DFT results

CoPdSi (space group P-62m), AFM, alternating (0001) planes by DFT-r2SCAN => density of states within about 0.4 eV of the Fermi level 0.491 states/eV per atom, largest spin moment on one atom 1.255 μB
HfSnSi2O8 (space group Pm) by DFT (LDA) (remark: doubtful: it includes the strain energy of another functional's geometry) => formation energy -2.90 eV per atom